Calculations on ScBiS3 (R3c, no. 161) with DFT (LDA) (remark: doubtful) yield an average electron effective mass of 0.73 mₑ.
Calculations on silver hydrogen fluoride (P63/mmc, no. 194) (+1.6% biaxial strain in the (0001) plane) with WC yield an average electron effective mass of 0.58 mₑ.
Calculations on Ba3SrNb2O9 (P-3m1, no. 164) (-1.2% uniaxial strain along [11-20]) with MS-PBEl (remark: doubtful: the result may have an error that comes from the set-up or the analysis) yield an average electron effective mass of 0.83 mₑ.
With DFT-PBEsol, we obtain for Cu2B2SSe3 (P1, no. 1) (remark: doubtful: it relaxed to a cell whose proportions differ from the given one's by over 8%) an average electron effective mass of 0.43 mₑ.
Calculations on Rb2SiH6 (Fm-3m) (-3% biaxial strain in the (111) plane, other dimensions held) with DFT-r2SCAN yield an average electron effective mass of 0.44 mₑ.
With AM05, we obtain for thallium lead triiodide (Cmcm, no. 63) an average electron effective mass of 0.33 mₑ.
With mTASK, we obtain for Al8P5As3 (Amm2, no. 38) (on the lattice of Al8P5Sb3) (remark: doubtful) an average electron effective mass of 0.33 mₑ.
Calculations on In6GaP7 (R3, no. 146) with HISS yield an average electron effective mass of 0.11 mₑ.
With TASK, we obtain for Se2S (P1, no. 1) (-2.4% biaxial strain in the (001) plane) an average electron effective mass of 0.53 mₑ.
Calculations on chalcopyrite AgInS2 (I-42d) (-1% uniaxial strain along [110]) with DFT-r2SCAN yield an average electron effective mass of 0.13 mₑ.
With DFT-r2SCAN, we obtain for GeO2 (Pbca) (on the lattice of TiO2) an average electron effective mass of 0.19 mₑ.
Calculations on CsMg4Bi3 (P4/mmm) with DFT-r2SCAN yield an average electron effective mass of 0.35 mₑ.